{"compound": "AlGaPt4Sc2", "space_group": "P-3m1", "method": "r²SCAN", "size of the Ga NMR quadrupolar coupling CQ [MHz]": 36.9, "Ga NQR frequency ν_NQR (highest line) [MHz]": 18.5, "principal EFG component Vzz at the Al site [×10²¹ V/m²]": 3.21, "quadrupole asymmetry parameter for aluminum": 0.00, "size of the Al NMR quadrupolar coupling CQ [MHz]": 11.4, "Al NQR frequency ν_NQR (highest line) [MHz]": 3.42}
{"compound": "SrCaZnSbAs", "space_group": "Cmc21", "method": "r2SCAN+rVV10", "size of the As NMR quadrupolar coupling CQ [MHz]": 95.6, "As NQR frequency ν_NQR (highest line) [MHz]": 51.3}
{"compound": "CsNaMoS4", "space_group": "P21/m", "method": "r2SCAN+rVV10", "size of the Na NMR quadrupolar coupling CQ [MHz]": 1.31, "Na NQR frequency ν_NQR (highest line) [MHz]": 0.705, "principal EFG component Vzz at the Mo site [×10²¹ V/m²]": -1.47, "quadrupole asymmetry parameter for molybdenum": 0.92, "size of the Mo NMR quadrupolar coupling CQ [MHz]": 0.783, "Mo NQR frequency ν_NQR (highest line) [MHz]": 0.210}
{"compound": "RhCo2Nb8Sb4", "space_group": "I-42m", "method": "r²SCAN", "size of the Co NMR quadrupolar coupling CQ [MHz]": 7.71, "Co NQR frequency ν_NQR (highest line) [MHz]": 1.61, "principal EFG component Vzz at the Rh site [×10²¹ V/m²]": -4.61, "quadrupole asymmetry parameter for rhodium": 0.00, "principal EFG component Vzz at the Sb site [×10²¹ V/m²]": 6.33, "quadrupole asymmetry parameter for antimony": 0.02}
{"compound": "RuSrB", "space_group": "P4/nmm", "method": "r2SCAN+rVV10", "size of the Ru NMR quadrupolar coupling CQ [MHz]": 187, "Ru NQR frequency ν_NQR (highest line) [MHz]": 56.2, "principal EFG component Vzz at the B site [×10²¹ V/m²]": 1.76, "quadrupole asymmetry parameter for boron": 0.00, "size of the B NMR quadrupolar coupling CQ [MHz]": 1.73, "B NQR frequency ν_NQR (highest line) [MHz]": 0.866}
{"compound": "GaCaSb", "space_group": "Cmcm", "method": "r2SCAN+rVV10", "size of the Ga NMR quadrupolar coupling CQ [MHz]": 28.2, "Ga NQR frequency ν_NQR (highest line) [MHz]": 15.7, "principal EFG component Vzz at the Sb site [×10²¹ V/m²]": -19.4, "quadrupole asymmetry parameter for antimony": 0.30, "size of the Sb NMR quadrupolar coupling CQ [MHz]": 255, "Sb NQR frequency ν_NQR (highest line) [MHz]": 75.1}
{"compound": "BiCa4SbN", "space_group": "I4mm", "method": "r2SCAN+rVV10", "size of the N NMR quadrupolar coupling CQ [MHz]": 0.649, "N NQR frequency ν_NQR (highest line) [MHz]": 0.486}
{"compound": "NaAsS2", "space_group": "P21/c", "method": "r²SCAN", "size of the As NMR quadrupolar coupling CQ [MHz]": 165, "As NQR frequency ν_NQR (highest line) [MHz]": 84.8}
{"compound": "InMgIO6", "space_group": "P-31c", "method": "r²SCAN", "size of the In NMR quadrupolar coupling CQ [MHz]": 162, "In NQR frequency ν_NQR (highest line) [MHz]": 27.1, "principal EFG component Vzz at the I site [×10²¹ V/m²]": 1.83, "quadrupole asymmetry parameter for iodine": 0.00, "size of the I NMR quadrupolar coupling CQ [MHz]": 30.5, "I NQR frequency ν_NQR (highest line) [MHz]": 9.16}
{"compound": "CoMn2Cr", "space_group": "P4/mmm", "method": "r²SCAN", "size of the Mn NMR quadrupolar coupling CQ [MHz]": 4.89, "Mn NQR frequency ν_NQR (highest line) [MHz]": 1.47, "principal EFG component Vzz at the Co site [×10²¹ V/m²]": 1.06, "quadrupole asymmetry parameter for cobalt": 0.00, "size of the Co NMR quadrupolar coupling CQ [MHz]": 10.7, "Co NQR frequency ν_NQR (highest line) [MHz]": 2.30}
{"compound": "InMoZr2", "space_group": "P4/mmm", "method": "r²SCAN", "size of the Mo NMR quadrupolar coupling CQ [MHz]": 4.69, "Mo NQR frequency ν_NQR (highest line) [MHz]": 1.41, "principal EFG component Vzz at the In site [×10²¹ V/m²]": -5.29, "quadrupole asymmetry parameter for indium": 0.00, "size of the In NMR quadrupolar coupling CQ [MHz]": 98.7, "In NQR frequency ν_NQR (highest line) [MHz]": 16.5}
{"compound": "GaPd2La", "space_group": "Pnma", "method": "r²SCAN", "size of the Pd NMR quadrupolar coupling CQ [MHz]": 134, "Pd NQR frequency ν_NQR (highest line) [MHz]": 35.8, "principal EFG component Vzz at the Ga site [×10²¹ V/m²]": 6.11, "quadrupole asymmetry parameter for gallium": 0.03, "size of the Ga NMR quadrupolar coupling CQ [MHz]": 25.2, "Ga NQR frequency ν_NQR (highest line) [MHz]": 12.6}
{"compound": "IrMgBaO6", "space_group": "P312", "method": "r²SCAN", "size of the Mg NMR quadrupolar coupling CQ [MHz]": 1.21, "Mg NQR frequency ν_NQR (highest line) [MHz]": 0.357, "principal EFG component Vzz at the O site [×10²¹ V/m²]": -9.00, "quadrupole asymmetry parameter for oxygen": 0.88, "size of the O NMR quadrupolar coupling CQ [MHz]": 5.57, "O NQR frequency ν_NQR (highest line) [MHz]": 1.50}
{"compound": "AlCu2Sc8", "space_group": "C2/m", "method": "r²SCAN", "size of the Al NMR quadrupolar coupling CQ [MHz]": 1.81, "Al NQR frequency ν_NQR (highest line) [MHz]": 0.489}
{"compound": "MoVLiO6", "space_group": "Cm", "method": "r²SCAN", "size of the V NMR quadrupolar coupling CQ [MHz]": 6.01, "V NQR frequency ν_NQR (highest line) [MHz]": 1.23, "principal EFG component Vzz at the Mo site [×10²¹ V/m²]": 7.90, "quadrupole asymmetry parameter for molybdenum": 0.96, "size of the Mo NMR quadrupolar coupling CQ [MHz]": 4.20, "Mo NQR frequency ν_NQR (highest line) [MHz]": 1.12}
{"compound": "RbK2ScV2O8", "space_group": "P-3m1", "method": "r²SCAN", "size of the K NMR quadrupolar coupling CQ [MHz]": 0.138, "K NQR frequency ν_NQR (highest line) [MHz]": 0.069, "principal EFG component Vzz at the Sc site [×10²¹ V/m²]": -0.31, "quadrupole asymmetry parameter for scandium": 0.00, "size of the Sc NMR quadrupolar coupling CQ [MHz]": 1.66, "Sc NQR frequency ν_NQR (highest line) [MHz]": 0.356}
{"compound": "CsBeVTe3", "space_group": "P21/m", "method": "r2SCAN+rVV10", "size of the Be NMR quadrupolar coupling CQ [MHz]": 0.218, "Be NQR frequency ν_NQR (highest line) [MHz]": 0.109, "principal EFG component Vzz at the V site [×10²¹ V/m²]": 3.88, "quadrupole asymmetry parameter for vanadium": 0.32, "size of the V NMR quadrupolar coupling CQ [MHz]": 4.88, "V NQR frequency ν_NQR (highest line) [MHz]": 1.04}
{"compound": "Rh5MgScP2", "space_group": "P4/mmm", "method": "r²SCAN", "size of the Mg NMR quadrupolar coupling CQ [MHz]": 0.914, "Mg NQR frequency ν_NQR (highest line) [MHz]": 0.274, "principal EFG component Vzz at the P site [×10²¹ V/m²]": 3.45, "quadrupole asymmetry parameter for phosphorus": 0.00}
{"compound": "LaRu2Ga2B", "space_group": "P4/mmm", "method": "r²SCAN", "size of the Ru NMR quadrupolar coupling CQ [MHz]": 79.5, "Ru NQR frequency ν_NQR (highest line) [MHz]": 23.8, "principal EFG component Vzz at the Ga site [×10²¹ V/m²]": -0.22, "quadrupole asymmetry parameter for gallium": 0.00, "size of the Ga NMR quadrupolar coupling CQ [MHz]": 0.892, "Ga NQR frequency ν_NQR (highest line) [MHz]": 0.446}
{"compound": "ScAu2Zn2", "space_group": "I4/mmm", "method": "r²SCAN", "size of the Zn NMR quadrupolar coupling CQ [MHz]": 8.85, "Zn NQR frequency ν_NQR (highest line) [MHz]": 2.66}
{"compound": "SnBaRb2Se4", "space_group": "I-42m", "method": "r2SCAN+rVV10", "size of the Ba NMR quadrupolar coupling CQ [MHz]": 79.6, "Ba NQR frequency ν_NQR (highest line) [MHz]": 39.8, "principal EFG component Vzz at the Sn site [×10²¹ V/m²]": -0.55, "quadrupole asymmetry parameter for tin": 0.00, "principal EFG component Vzz at the Se site [×10²¹ V/m²]": 34.5, "quadrupole asymmetry parameter for selenium": 0.12}
{"compound": "Ba2CuZnSn2", "space_group": "P-6m2", "method": "r²SCAN", "size of the Cu NMR quadrupolar coupling CQ [MHz]": 19.4, "Cu NQR frequency ν_NQR (highest line) [MHz]": 9.72, "principal EFG component Vzz at the Zn site [×10²¹ V/m²]": 8.46, "quadrupole asymmetry parameter for zinc": 0.00, "size of the Zn NMR quadrupolar coupling CQ [MHz]": 25.0, "Zn NQR frequency ν_NQR (highest line) [MHz]": 7.49}
{"compound": "IrNiHf", "space_group": "Cmcm", "method": "r²SCAN", "size of the Ni NMR quadrupolar coupling CQ [MHz]": 5.15, "Ni NQR frequency ν_NQR (highest line) [MHz]": 2.85}
{"compound": "K2BaCuN6O12", "space_group": "Fmmm", "method": "r2SCAN+U", "size of the Ba NMR quadrupolar coupling CQ [MHz]": 22.3, "Ba NQR frequency ν_NQR (highest line) [MHz]": 11.2, "principal EFG component Vzz at the Cu site [×10²¹ V/m²]": -16.1, "quadrupole asymmetry parameter for copper": 0.15, "size of the Cu NMR quadrupolar coupling CQ [MHz]": 85.5, "Cu NQR frequency ν_NQR (highest line) [MHz]": 42.9}